Computed values

| compound | space group | case | functional | remark | result |
|---|---|---|---|---|---|
| FePtNi2 | P4/mmm | - | EAM (force field) | - | Hill-averaged shear modulus G_H 57.03 GPa; Hill-averaged Young's modulus 155.7 GPa; C11 231.8 GPa; C12 175.5 GPa; C13 174.4 GPa; C33 216.1 GPa |
| BaSrCu2S2F2 | P4mm | +3.6% shear strain between [110] and [001] | PBEsol+U | - | ΔE vs. the undeformed cell 3.157 meV atom⁻¹; τ_shear 1.595 GPa |
| GeSi7 | P-4m2 | +4.5% biaxial strain in the (001) plane, other dimensions held | PBEsol | doubtful: the gap is so narrow that the bands may be crossed or inverted | theoretical minimum direct band gap 0.294 eV |
| ordered Ga₀.₅Al₀.₅As | Pmc2₁ | - | r2SCAN | - | E_f -0.5 eV/atom |
| ScHfZnIn | P4mm | - | HSE06 | - | D(E) averaged from about 0.2 eV below to about 0.2 eV above E_F 0.539 states/eV per atom; Fermi velocity averaged over the Fermi surface 2.851 10⁵ m/s |
| Sn₂HgO₂Cl₂ | C2/m | - | LDA | doubtful: it relaxed to a cell whose proportions differ from the given one's by over 8% | cell volume per atom 20 Å^3/atom |
| Ti₄PtCu | Cmmm | - | HSE06 | - | theoretical electronic band gap 0.0 eV |
| NaCuC₂ | P4/mmm | - | SCAN | - | cell volume per atom 17 Å^3/atom |